Computed values

transition-state theory on r2SCAN+rVV10 predicts that an isolated Ta adatom on Ir(111) under 3% biaxial compressive strain (remark: not checked against measurements) has a single-path hopping rate in the most favorable direction at 25 °C of 16000 s⁻¹, a single-path hopping rate in the most favorable direction at 100 °C of 720000 s⁻¹, a single-path hopping rate in the most favorable direction at 250 °C of 5.4e+07 s⁻¹ and a single-path hopping rate in the most favorable direction at 400 °C of 6e+08 s⁻¹.